Simulation summary

HgIn3C2 (Pmma, #51) by r2SCAN, from the Fermi surface => ⟨ω_p⟩ 5.32 eV